Calculated properties

| Crystal | Case | Theory | Remark | Substrate workfunction (WF) before SAM deposition [eV] |
|---|---|---|---|---|
| bare Cu(111) | ordered monolayer of the alkyne C8H6 (R-C≡CH → RCC* + ½ H2, R = phenyl), 3.64 molecules per nm², 1 per cell | optB88-vdW on rev-vdW-DF2 geometries | not checked against measurements; noisy by about 0.05 eV | 5.08 |
| adsorbate-free Mo(110) surface | ordered monolayer of the alkyne C20H38 (R-C≡CH → RCC* + ½ H2, R = octadecyl), molecular coverage 4.09 nm⁻², 2 per periodic cell | optB88-vdW on rev-vdW-DF2 geometries | not checked against measurements; noisy by about 0.05 eV | 4.85 |
| adsorbate-free W(110) surface | ordered monolayer of the carboxylic acid C3H6O2 (R-COOH → RCOO* + ½ H2, R = ethyl), molecular coverage 3.54 nm⁻², 1 per periodic cell | r²SCAN+rVV10 on rev-vdW-DF2 geometries | not checked against measurements | 5.01 |
| adsorbate-free Au(111) surface | ordered monolayer of the thiol C7H8S (R-SH → RS* + ½ H2, R = benzyl), molecular coverage 3.92 nm⁻², 2 per periodic cell | r²SCAN+rVV10 on rev-vdW-DF2 geometries | not checked against measurements; without the herringbone reconstruction | 5.30 |
| bare Ru(0001) | ordered monolayer of the thiol C2H6S (R-SH → RS* + ½ H2, R = ethyl), 4.54 molecules per nm², 2 per cell | optB88-vdW on rev-vdW-DF2 geometries | not checked against measurements; noisy by about 0.05 eV | 5.32 |
| bare TiN(100) | ordered monolayer of the carboxylic acid C3H6O2 (R-COOH → RCOO* + ½ H2, R = ethyl), 4.48 molecules per nm², 2 per cell | optB88-vdW on rev-vdW-DF2 geometries | not checked against measurements; noisy by about 0.05 eV | 3.19 |